{"compound": "Cs2NpO4", "space_group": "I4/mmm", "method": "r²SCAN+U", "largest spin moment within a sphere [μB]": 0.95}